DFT results

crystal, symmetry, theory, share of the crystal's semilocal gap that the face keeps [%]
lanthanum silver oxide (LaAgO2), No. 166, derived from a search for surface states (r2SCAN), 89
Be7AlAsTe7, No. 25, derived from a search for surface states (r2SCAN+rVV10), 90